DFT results

Q: What does DFT-PBEsol give for CsPuCO₅ (P6₃/mmc, no. 194)?
A: The formation energy from the elements is -2.36 eV atom⁻¹.

Task: estimate the PBEsol+SOC result for Ag₂Cr₃TaS₈ (R3̄m, no. 166) (FM configuration).
Answer: magnetic moment per atom 0.63 μ_B/atom

Task: estimate the AM05 result for V₆WPd (I4/mmm, no. 139).
Answer: calculated VBM–CBM gap 0.00 eV

Q: What does PBEsol+DMFT give for FeHf₂Si₂ (P4/mbm, no. 127)?
A: The calculated VBM–CBM gap is 0.00 eV.

Task: estimate the DFT-HSE06 result for La₂YBiTe₂ (Imm2, no. 44).
Answer: D(E) averaged from about 0.2 eV below to about 0.2 eV above EF 0.439 states/eV per atom

Q: What does MACE-MPA-0 (machine-learned potential) give for Ba₂PtAl (R3m, no. 160)?
A: The volume is 40.1 Å³/atom.

Q: What does DFT-HSE06 give for Ta₂GaC MAX phase ((0001) in-plane biaxial strain of +2%)?
A: The D(E) averaged from about 0.2 eV below to about 0.2 eV above EF is 0.319 states/eV per atom.

Q: What does optB88-vdW give for PbHg3SSe3 (P3m1)?
A: The formation energy from the elements is -0.17 eV atom⁻¹.